OH-terminated α-cristobalite SiO₂(101), 4.9 single SiOH/nm², reaction O-Si(SiCl3)Cl2* + H2O + H2O → O-Si(SiCl3)Cl(OH)* + HCl + H2O (co-reactant's ligand exchange; following O-H* + Si2Cl6 → O-Si(SiCl3)Cl2* + HCl; the grafted Si is bonded to one O of the surface; SiCl3 = trichlorosilyl), A = 1.63 nm² per surface cell by transition-state theory on RPBE//r2SCAN+rVV10 (remark: r2SCAN+rVV10 missed its lab check on barriers; the products lie above the transition state) => log10(k/s⁻¹) from the adsorbed state at 100 °C 1.0, log10(k/s⁻¹) from the adsorbed state at 200 °C 3.1, log10(k/s⁻¹) from the adsorbed state at 300 °C 4.5, log10(k/s⁻¹) from the adsorbed state at 400 °C 5.4
otherwise Cl-terminated Si(001)-(2×1), reaction GeH3C4H9(g) → GeH2C4H9* + H* (dissociative adsorption) at the two atoms of one dimer (bare Si and bare Si), A = 2.36 nm² per surface cell by transition-state theory on r2SCAN+rVV10 (remark: this method missed its lab check on barriers) => log10(k/s⁻¹) from the adsorbed state at 400 °C 10.8, log10(k/s⁻¹) from the adsorbed state at 600 °C 11.3, log10(k/s⁻¹) from the adsorbed state at 800 °C 11.6, log10(k/s⁻¹) from the adsorbed state at 1000 °C 11.8
H/Si(001)-(2×1), reaction SiCl2(g) + H* → SiHCl2* (insertion in a surface bond) at a surface Ge atom next to Ge, A = 2.36 nm² per surface cell by transition-state theory on HSE06-D3(BJ)//r2SCAN+rVV10 (remark: not checked against measurements) => log10(k/s⁻¹) from the adsorbed state at 800 °C 10.0, log10(k/s⁻¹) from the adsorbed state at 1000 °C 10.5